Calculated properties

Crystal; Case; Method; Remark; Result
OH-terminated amorphous SiO₂ (4.1 OH nm⁻²); "band of the symmetric N-C stretch of CH3 bonded to N (mixed with the rock of CH3 bonded to N; one mode per cell) at the reacting site after the step O-H* + SiMe3(NMe2) → O-SiMe2(NMe2)* + CH4, slab model with a cell area of 1.5 nm²"; PBEsol; "one small patch, and a learned potential made the glass; the product may have lower forms"; mean length of the stretching bonds 1.473 Å
Si(001)-2×1 with all other surface sites capped by H; band of the Ge-H stretch of GeH bonded to three Si (one mode per cell) at the reacting site before the step I* + H* → HI(g) (at facing atoms of two dimer rows (Si-I and Ge-H)), slab model with a cell area of 2.4 nm²; r²SCAN+rVV10; -; "mean length of the stretching bonds 1.536 Å; Cartesian force constant between the bond's two atoms (along the bond) 15.3 eV/Å²"